DFT results

hexagonal Ti(0001) deposited on monoclinic MnPS3(001) by r2SCAN+rVV10 => shortest film–substrate distance 2.34 Å
I41md TaP(101) on P63/mmc WSe2(0001) by r2SCAN+rVV10 => shortest film–substrate distance 2.94 Å, interface dipole Δ 0.337 eV
trigonal Ta2C(0001) deposited on monoclinic YTaO4(001) by r2SCAN+rVV10 => shortest film–substrate distance 2.05 Å, interface dipole Δ 1.06 eV
hexagonal Hf2S(10-12) deposited on monoclinic ZrO2(11-1) by r2SCAN+rVV10 => shortest film–substrate distance 2.07 Å, interface dipole Δ 0.170 eV
P4/mmm MnAl(001) on C2/m Ni3Sn4(100), fit 3 by r2SCAN+rVV10 => shortest film–substrate distance 2.39 Å, V_CPD -0.649 eV
fcc Ag(110) deposited on monoclinic AlWO4(20-1) by r2SCAN+rVV10 => shortest film–substrate distance 2.19 Å, interface dipole Δ -1.35 eV
Ima2 Ca2Al2O5(010) on P3221 SiO2(10-10) by r2SCAN+rVV10 => shortest film–substrate distance 1.60 Å
fcc Au(100) deposited on tetragonal ThOS(001) by r2SCAN+rVV10 => shortest film–substrate distance 2.45 Å, interface dipole Δ 0.315 eV
fcc Pt(100) deposited on cubic BaO(100), lattice match 2 by r2SCAN+rVV10 => shortest film–substrate distance 2.11 Å, interface dipole Δ 3.70 eV
cubic BaNbO3(100) deposited on cubic CaSe(100) by r2SCAN+rVV10 => shortest film–substrate distance 2.62 Å, interface dipole Δ -0.690 eV
cubic HfN(100) deposited on tetragonal Cu2ZnGeS4(001) by r2SCAN+rVV10 => shortest film–substrate distance 1.99 Å, interface dipole Δ -2.59 eV
fcc Pt(100) deposited on orthorhombic AlGaN2(010) [wurtzite (10-10)] by r2SCAN+rVV10 => shortest film–substrate distance 2.06 Å, interface dipole Δ 0.753 eV